## trigonal HfTa3C2 [P-3m1, no. 164]
HSE06 results
bulk modulus: 241 GPa